DFT results

compound; space group; system; method; remark; vacuum work function [eV]
monoclinic Ti2Fe3Pt4(001); C2/m, No. 12; 23.0-Å-thick slab; BEEF-vdW; doubtful; 4.52
TiTa2W8; C2/m; (001) surface, 13.7 Å film; hybrid DFT (HSE06); -; 3.92
W2SeTe3; -; Cl substituting for Te (site 1 of 3) in a sheet, 1 in 18; hybrid DFT (HSE06); doubtful; 3.69
tetragonal Cu3Sn(100); I4/mmm, No. 139; 3.8-Å-thick slab; DFT (PBEsol); -; 4.36
tetragonal Ru2NiCuAl4(100); I4mm, No. 107; 6.0-Å-thick slab; HSE12s; -; 4.72
tetragonal Pd3CuGa2(110); P4/mmm, No. 123; 8.8-Å-thick slab; DFT (r2SCAN); -; 4.80
orthorhombic thallium nickelate(001); Pnma, No. 62; 7.8-Å-thick slab; DFT (r2SCAN); -; 6.13
tetragonal RhIn4(001); P4/mmm, No. 123; 17.9-Å-thick slab; DFT (LDA); -; 4.18
tetragonal ZrCuSi2(100); P4/nmm, No. 129; 5.5-Å-thick slab; DFT (r2SCAN); -; 4.28
hexagonal SrRh2(10-10); P63/mmc, No. 194; 14.0-Å-thick slab; r2SCAN+SOC; -; 2.54
orthorhombic La3Ni(100); Pnma, No. 62; 10.5-Å-thick slab; AM05; -; 2.07
hexagonal Mg6AuBi2(10-10); P-62m, No. 189; 6.6-Å-thick slab; DFT (PBEsol); doubtful; 3.92